Computed values

## a single Cr adatom at a close-packed step of Rh(100)
RPBE results
remark: functionals disagree on its spin
energy at the step's foot relative to the terrace: -0.390 eV